Computed values

Crystal	Symmetry	System	Method	Result
KSrSb	P63/mmc	(10-10) surface, 5.0 Å film	GGA-PBEsol	work function Φ 3.2 eV
GaAl7P8	P-42m, tetragonal	neutral vacancy on the P sublattice (VP) (next to 3 Al and 1 Ga), 64-atom simulation cell	HISS	calculated largest spacing between adjacent energy levels near the Fermi level 1.552 eV; calculated energy gap between occupied and unoccupied states 0.789 eV; total spin magnetic moment of the cell 1 μB; largest atomic spin magnetic moment 0.210 μB